Calculations on ScSeF [P4/nmm, #129] with HISS+SOC yield a computed bandgap energy of 1.5 eV.